DFT results

[GGA-PBEsol] La3Au8In3 (C2/m), neutral In-on-La antisite (18-fold site), 28-atom cell, from the pure elements: formation energy = 2.52 eV
[r²SCAN] LaRhAgGa2 (Cmme, No. 67), Cu dopant on an Ag site, on 1 of 6 sublattice sites: lattice constant a = 6.172 Å, lattice constant b = 6.195 Å, lattice constant c = 10.32 Å, mean distance from the doped site to its 5 nearest neighbours = 2.458 Å, change in volume per atom = -1.364 %
[r2SCAN+D3(BJ)] HfPtS2Se2 (P3m1, No. 156), neutral S vacancy defect (next to 3 Pt), periodic cell with 24 atoms: computed gap between filled and empty levels = 0.199 eV
[SOGGA] NbCo4Al (F-43m, No. 216), vanadium dopant on a Nb site, on 1 of 4 sublattice sites: density of states within about 0.4 eV of the Fermi level = 1.270 states/eV per atom, spin polarisation near the Fermi level = -9.06 %, net spin moment of the cell = 2.576 μB, largest spin moment on one atom = 0.210 μB
[GGA-PBEsol] Al2Ga3N3As2 (C2): energy of mixing from Al5N3As2 and Ga5N3As2 in the C2 structure = -38.63 meV/atom
[optPBE-vdW] RuIrO4 (I41md, No. 109), (110) slab, t_film = 4.5 Å: density of states within about 0.2 eV of the Fermi level = 0.877 states/eV per atom
[HSE] Ti2Te3 (C2/m, No. 12), (100) slab, t_film = 18.0 Å (remark: doubtful): electron affinity = 4.20 eV
[HSE] Y8As4P3S (R-3m, No. 166), Sb dopant on a P site, on 1 of 6 sublattice sites: substitution energy = 1.39 eV
[HSE] Ca5Pb3 (P63/mcm, No. 193), (10-11) slab, t_film = 10.4 Å: ionization potential = 2.94 eV
[SCAN] MgAu2Sn (P4/mmm), In substituting for Au, 1 in 16 (remark: doubtful: it includes the strain energy of another functional's geometry): substitution energy = 0.73 eV
[GGA-PBEsol] Sc5Ru4Au (P4/mmm, No. 123): density of states within about 0.2 eV of the Fermi level = 0.575 states/eV per atom
[TM] K2BaPtO4 (I-4m2, No. 119): density of states within about 0.4 eV of the Fermi level = 0.918 states/eV per atom